compound & space group & case & method & remark & result \\
\hline
cubic TiN & Fm-3m, #225 & substitutional Cr on the Ti site at the maximum of the generalized stacking fault energy (GSFE) curve for 1/2[1-10] slip on the (110) plane & r²SCAN & - & magnetic moment of the chromium atom on the lattice site closest to the fault 2.66 Bohr magnetons; m_Cr away from the fault (bulk-like site) 2.35 Bohr magnetons \\
the aqueous equilibrium [Ti(H3SiO4)(OH)(H2O)4]²⁺ + H4SiO4 ⇌ [Ti(H3SiO4)2(H2O)4]²⁺ + H2O & - & ligand, in any protonation state: silicate & r2SCAN-D4/SMD//B3LYP-D4 with no outer waters & not checked against measurements, and ωB97M-V/SMD's mean absolute error on binding constants is 8.1 log units & common logarithm of the reaction equilibrium constant at 25 °C 0.0 \\
reaction of Si(NH2)3–NHSi(CH3)3 (model compound for SiCN) with HF and the H3O⁺ ion that cleaves the Si–N linkage in water & - & 3 further explicit waters, etchant at 1 mol/L, its parts already together, associative path & LC-ωPBE-D3(BJ)/SMD//B3LYP-D4 & this method missed its lab check; probably overstates the barrier, as another protonated group would leave first; ωB97M-V's Si-N barriers are far below those from measured etch rates & ΔG‡ at 25 °C (maximum rise in G from the reactants or any prior minimum) 56.3 kJ mol⁻¹; per-bond log10 TST rate (rate in s⁻¹) for 1 M preassociated etchant at T = 25 °C 2.9 \\
alpha-Al2O3 & R-3c, #167 & Hf replacing Al (Hf_Al), net spin 0 μB at charge +1 and 1 μB at charge 0 & HSE & such values missed their lab check & photoluminescence linewidth at 0 K for recombination of a valence-band hole with the defect in charge state 0 0.71 eV \\
the gas-phase dissociation IrCp(CO)(NCMe) → Ir(CO)(NCMe) + Cp & - & NCMe: acetonitrile & ωB97M-V//ωB97X-D3(BJ) & not checked against measurements & BDE(0 K) 3.05 eV \\
the gas-phase reaction InH2(SiMe3) → InH2 + SiMe3 & - & - & a collision-limit estimate on ωB97M(2)//PBE0-D3(BJ) & not checked against measurements & upper-bound log10 k(p→∞) at 200 °C, with k in s⁻¹ -11.9; upper-bound log10 k(p→∞) at 300 °C, with k in s⁻¹ -6.8; upper-bound log10 k(p→∞) at 400 °C, with k in s⁻¹ -3.3 \\
WSi2 & I4/mmm & La on Si's site, rich limits set by the pure elements or spontaneous vacancies, ignoring other compounds & PBEsol on r2SCAN geometries & not checked against measurements; may not be converged with the cell's size & heat of solution of bulk lanthanum at the W-rich limit 4.95 eV; heat of solution of bulk lanthanum at the Si-rich limit 5.62 eV \\
solid Al(C3H9As)Br3 (C3H9As has SMILES C[As](C)C) & - & molecular crystal, space group P21/m, 2 formula units per primitive cell, hypothetical packing copied from the Ga analogue & rev-vdW-DF2 & - & average length of the Al–Br bonds 2.310 Å; average length of the Al–As bonds 2.503 Å; intermolecular d_min(Br···H) 2.80 Å; intermolecular d_min(Br···C) 3.80 Å; shortest intermolecular d(H···H) 2.72 Å; intermolecular d_min(Br···Al) 4.32 Å \\
wet-etch step in which HCl in water breaks the Ge-Te bond of the GeTe cluster model GeH2(OH)-TeGeH3 & - & 3 further explicit waters, etchant at 1 mol/L, its parts already together, direct path with no adduct & PBE0-D3(BJ)/SMD//B3LYP-D4 & this method missed its lab check & relative Gibbs energy of the pre-reactive complex (25 °C, separated reactants as zero) 7.9 kJ mol⁻¹; Gibbs free energy of the transition state (Ge–Cl formation, Ge–Te cleavage) relative to the separated reactants at 25 °C 52.0 kJ mol⁻¹; Gibbs free energy of the product complex relative to the separated reactants at 25 °C 41.8 kJ mol⁻¹ \\
silicon (100) surface, 2×1 dimer reconstruction, with one hydrogen atom on each dimer atom & - & reaction B2H6 → B2H5* + H* (opening one of the surface's Si-Si bonds), 1.18 nm² cell & r2SCAN+rVV10 & - & final-state (FS) bond length of the new B–Si bond 2.14 Å; final-state (FS) bond length of the new H–Si bond 1.48 Å \\
orthorhombic Ni2Si & Pnma, #62 & complex of one Ni atom on an Si site and one Si vacancy & PBEsol + transition-state theory with r2SCAN vibrations & the same calculation in r2SCAN missed its lab check on diffusion in compounds & log10 of the defect diffusion coefficient along the b axis in cm²/s at 300 °C -12.8 \\
amorphous InZnO_x (In/Zn = 2/1) & - & O atom (bonded to 2 In and 1 Zn at 1.99 to 2.05 Å), defect-free, quenched sample 1 & r²SCAN & such values missed their lab check; a learned potential made the glass & ¹⁷O QCC (C_Q) 4.65 MHz; quadrupole asymmetry parameter η 0.27 \\
InGaZnO4 with an amorphous structure & - & H atom (neighbours In at 1.69 Å (which has 4 O); nearest O at 2.56 and 2.70 Å; H at 2.24 Å) at an O vacancy holding two H (charge 0; as two H on metals; the missing O was bonded to 2 In and 1 Ga; nearest metals In at 2.0 Å, Ga at 2.0 Å, In at 2.9 Å, Ga at 3.6 Å and Ga at 3.9 Å) & HSE06 on r2SCAN geometries & such values missed their lab check, which had only other elements; a learned potential made the glass; includes a lasting rearrangement of the glass & electric quadrupole coupling constant C_Q of the ²H nucleus 0.065 MHz; quadrupole asymmetry parameter η 0.04 \\
orthorhombic IrSi & Pnma, #62 & 0.2 at.% excess Si & RPBE + transition-state theory with r2SCAN vibrations & the same calculation in r2SCAN missed its lab check on diffusion in compounds; the perfect crystal would probably distort at 0 K; a lower path may exist; the crystal distorts easily, so it may depend on the cell; may not be converged with the cell's size & Arrhenius activation energy of the b-axis net-transport diffusion coefficient (not the tracer one) of Ir at 300 °C 2.25 eV; log10 D_Ir (cm²/s) at 100 °C, ∥ b, net transport, not tracer -37.3; log10 D_Ir (cm²/s) at 300 °C, ∥ b, net transport, not tracer -26.6; log10 D_Ir (cm²/s) at 400 °C, ∥ b, net transport, not tracer -23.7 \\
baddeleyite-type HfO2 & - & Ni replacing Hf (Ni_Hf), charge +1, spin 1/2, about C1 symmetry, nucleus: O with 1 Ni at 1.87 Å and 3 Hf at 2.18 to 2.31 Å, 3.82 Å from the atom with the most spin & r2SCAN on HSE06 geometries & a lower, rearranged state exists; the ground state is unsure; in a test radical the isotropic part was over 25% off the all-electron value & isotropic ¹⁷O hyperfine constant A_iso 5.48 MHz; ¹⁷O anisotropic HFCC A_aniso (A∥ = A_iso + 2A_aniso) 2.82 MHz \\
Cu(111) (clean surface) & - & reaction Hf(NMe2)4 → C8H23HfN4* + H* (by C-H scission; Hf(NMe2)4 = tetrakis(dimethylamido)hafnium) at a full inhibitor layer of pyridine (bound by pyridine → C5H4N* + ½ H2; 4.7 per nm²), 1.48 nm² cell, gas at 10 Pa & transition-state theory on rev-vdW-DF2//r2SCAN+rVV10 & not checked against measurements; a product has no bond to the surface, and might desorb; the inhibitors move aside, over an unknown barrier; with estimated vibrations & common logarithm of the rate coefficient for the reverse process (per second) at 250 °C 7.3 \\
NH3 adsorbed on AlN(0001), with three F for every four top Al atoms & - & coverage 1.00 per nm², intact & r2SCAN+rVV10 & the slab has an unscreened polarization field; a bond of the surface opens & shortest bond from adsorbate N to surface Al 1.95 Å; d_min(H···F) for N-H···F hydrogen bonds donated by the adsorbate 1.94 Å; largest change in d(N–H) from the free to the adsorbed molecule 0.014 Å \\
bond cleavage in gaseous InH2Cl⁻ yielding InH2⁻ and a neutral Cl atom & - & - & ωB97M-V//ωB97X-D3(BJ) & not checked against measurements & 0 K dissociation energy 3.91 eV \\
gaseous TiF2⁺ & - & doublet, cation of: titanium difluoride & ωB97X-D3(BJ) & - & Hirshfeld charge on Ti 1.32 e; Hirshfeld charge on each F atom -0.16 e; net Hirshfeld spin population at the Ti site 1.00; unpaired spin population on each fluorine from Hirshfeld analysis 0.00 \\
clean CoSi2(111) with the surface stacking sequence Si/Co/Si & - & Hf atom (bonded to 3 N and 5 C) of intact adsorbed HfCp(NMe2)3, coverage 0.91 per nm² & r2SCAN ΔSCF on r2SCAN+rVV10 geometries & its lab check passed, but had no case like this; its calibration, in a metal, may not carry over; less sure for a transition metal in a compound & binding energy Eb of the hafnium 4f7/2 level with respect to the Fermi energy after calibration to one experimental line 16.56 eV \\
isolated neutral Ni–Kr diatomic system & - & lowest electronic state found, classical scattering by the repulsive part of the potential, Kr striking Ni at rest, by laboratory energy & scalar-relativistic r2SCAN & not checked against measurements & nuclear stopping cross section per target atom at a projectile energy of 243 eV 432 eV Å²; nuclear stopping cross section per target atom at a projectile energy of 728 eV 827 eV Å²; nuclear stopping cross section per target atom at a projectile energy of 2428 eV 1560 eV Å²; nuclear stopping cross section per target atom at a projectile energy of 7283 eV 2390 eV Å² \\
the reaction MoO2(C2H5)Cl* + H* → MoO2Cl* + C2H6* on Mo(110) & - & - & harmonic transition-state theory on RPBE//rev-vdW-DF2 & further bonds break past the saddle & common logarithm of the rate constant of the forward reaction in s⁻¹ per site, at 200 °C and unit coverages 4.7; common logarithm of the rate constant of the forward reaction in s⁻¹ per site, at 300 °C and unit coverages 6.3; common logarithm of the rate constant of the forward reaction in s⁻¹ per site, at 400 °C and unit coverages 7.4; log10 of the reverse reaction rate per site in s⁻¹ at unit coverages and 300 °C 4.5 \\
β-Ga2O3 & C2/m, #12 & Nb replacing Ga (Nb_Ga), on the 4i site with 6 O neighbours at a mean 2.00 Å & r2SCAN with HSE06 band edges & a lower state may be missing; less sure for a partly filled d or f shell; the host's gap may be too narrow & double donor level (2+/+) above Ev 3.14 eV; double donor level (2+/+) below Ec 1.05 eV \\
amorphous oxide with a metal composition of In:Ga:Zn = 4:2:3 & - & In atom (bonded to 6 O at 2.12 to 2.38 Å), defect-free, quenched sample 2 & HSE06 on r2SCAN geometries & such values missed their lab check, which had only other elements; a learned potential made the glass; the sign means little, as η is near 1 & C_Q (e²qQ/h) of ¹¹⁵In 191 MHz \\